Compound  System  Functional  Remark  Result
orthorhombic (Pca2_1) HfO2(001) ferroelectric capacitor with Ti-terminated TiN(111) electrodes at zero bias  monodomain film of 4 cation layers, rocksalt TiN electrodes strained to the film lattice, sharp interfaces, P relative to cubic fluorite  r²SCAN+rVV10  not checked against measurements; rough, as the film has no bulk-like middle  zero-field out-of-plane polarisation of the structure at the film centre, referenced to the cubic fluorite phase 55.9 μC/cm2; εzz at the film center (relative to bulk at the same in-plane lattice) 0.0 %
polar tetragonal (P4mm) PbTiO3(001) slab between the (001) faces of two short-circuited platinum electrodes  17-cation-layer film, TiO2 termination, biaxial epitaxial strain of -2%, fcc-Pt strained to the film lattice, abrupt monodomain model  r²SCAN+rVV10  not checked against measurements  out-of-plane polarization of the mid-film structure, evaluated at zero field 112.4 μC/cm2; displacement field D in the middle of the film 112.7 μC/cm2; εzz at the film center (relative to bulk at the same in-plane lattice) 0.4 %; bulk value of the average out-of-plane cation–anion polar shift 0.54 angstrom
short-circuited metal-ferroelectric-metal capacitor of P4mm PbZr0.5Ti0.5O3(001) with NiO2-terminated LaNiO3(001) as the metal  17 cation planes thick, ending in PbO, ordered alloy, cubic perovskite LaNiO3 strained to fit the film, abrupt single-domain model  r²SCAN+rVV10  not checked against measurements; the electrode is strained by up to 5.1%; carriers spilled into the film in r2SCAN+rVV10, so barriers and fields reflect a pinned band edge, not the interface  out-of-plane polarization of the mid-film structure, evaluated at zero field 74.1 μC/cm2
a shorted capacitor of tetragonal (P4mm) BaTiO3 (001) between Co-ended CoAl(001) electrodes  17 cation planes thick, ending in TiO2, CsCl-type CoAl strained to fit the film, abrupt single-domain model  r²SCAN+rVV10  not checked against measurements; carriers spilled into the film in r2SCAN+rVV10, so barriers and fields reflect a pinned band edge, not the interface  out-of-plane polarization of the mid-film structure, evaluated at zero field 28.4 μC/cm2; displacement field D in the middle of the film 27.5 μC/cm2
a shorted capacitor of tetragonal (P4mm) PbTiO3 (001) between Ir(001) electrodes  17 cation planes thick, ending in PbO, fcc Ir strained to fit the film, abrupt single-domain model  r²SCAN+rVV10  not checked against measurements  out-of-plane polarization of the mid-film structure, evaluated at zero field 95.3 μC/cm2; displacement field D in the middle of the film 95.7 μC/cm2; εzz at the film center (relative to bulk at the same in-plane lattice) 0.5 %; bulk value of the average out-of-plane cation–anion polar shift 0.41 angstrom
w-Zn0.67Mg0.33O(0001) capacitor (Pt(111) electrodes, shorted, V = 0)  sharp-interface monodomain model, 8 cation planes, ordered supercell with zigzag minority-cation chains, Pt (fcc, Fm-3m) strained to the film's in-plane cell  r²SCAN+rVV10  not checked against measurements  Pz(mid-film structure) − Pz(layered hexagonal) at zero field 84.2 μC/cm2; displacement field D in the middle of the film 85.4 μC/cm2; εzz at the film center (relative to bulk at the same in-plane lattice) 0.2 %; bulk value of the average out-of-plane cation–anion polar shift 0.61 angstrom
short-circuited Ru(0001)/HfO2(111)/Ru(0001) capacitor with a polar Pca2_1 film  single-domain film of 4 cation planes, atomically sharp contacts to hcp ruthenium strained to match it, polarization with respect to the cubic fluorite phase  r²SCAN+rVV10  not checked against measurements; rough, as the film has no bulk-like middle  zero-field out-of-plane polarisation of the structure at the film centre, referenced to the cubic fluorite phase 35.8 μC/cm2; εzz at the film center (relative to bulk at the same in-plane lattice) 0.2 %
short-circuited metal-ferroelectric-metal capacitor of P4mm PbTiO3(001) with SrO-terminated SrRuO3(001) as the metal  17 cation planes thick, ending in TiO2, cubic perovskite SrRuO3 strained to fit the film, abrupt single-domain model, with Al in place of all the outermost cations at its top interface, polarized toward the top interface  r²SCAN+rVV10  not checked against measurements; carriers spilled into the film in r2SCAN+rVV10, so barriers and fields reflect a pinned band edge, not the interface  out-of-plane polarization of the mid-film structure, evaluated at zero field 78.1 μC/cm2; displacement field D in the middle of the film 76.3 μC/cm2
shorted ZrO2 FeCAP (Pca21 phase, (001) orientation) with WSi2(110) on both sides  8 cation planes thick, tetragonal WSi2 strained to fit the film, abrupt single-domain model, polarization counted from cubic fluorite  r²SCAN+rVV10  not checked against measurements; the electrode is strained by up to 7.2%  zero-field out-of-plane polarisation of the structure at the film centre, referenced to the cubic fluorite phase 65.3 μC/cm2; displacement field D in the middle of the film 67.2 μC/cm2; εzz at the film center (relative to bulk at the same in-plane lattice) -0.6 %
a shorted capacitor of wurtzite GaN (0001) between Ti-ended TiN(111) electrodes  8 cation planes thick, rock-salt TiN strained to fit the film, abrupt single-domain model  r²SCAN+rVV10  not checked against measurements; the electrode is strained by up to 6.6%; carriers spilled into the film in r2SCAN+rVV10, so barriers and fields reflect a pinned band edge, not the interface  Pz(mid-film structure) − Pz(layered hexagonal) at zero field 135.6 μC/cm2; displacement field D in the middle of the film 137.9 μC/cm2
a shorted capacitor of polar (Pca21) ZrO2 (001) between W(110) electrodes  6 cation planes thick, bcc W strained to fit the film, abrupt single-domain model, polarization counted from cubic fluorite  r²SCAN+rVV10  not checked against measurements; the film is so thin that its interfaces distort its middle  zero-field out-of-plane polarisation of the structure at the film centre, referenced to the cubic fluorite phase 57.0 μC/cm2; displacement field D in the middle of the film 57.6 μC/cm2; εzz at the film center (relative to bulk at the same in-plane lattice) -0.4 %
shorted capacitor of monoclinic (P21/c) Hf0.5Zr0.5O2 (001) between Si-ended CoSi2(001) electrodes  8 cation planes thick, ordered alloy, clamped to the polar phase's lattice, twofold axis a along the polar phase's long axis, fluorite-type CoSi2 strained to fit the film, abrupt single-domain model  r²SCAN+rVV10  not checked against measurements; the electrode is strained by up to 5.1%  zero-field out-of-plane polarisation of the structure at the film centre, referenced to the cubic fluorite phase 0.0 μC/cm2; displacement field D in the middle of the film 0.0 μC/cm2; εzz at the film center (relative to bulk at the same in-plane lattice) 1.2 %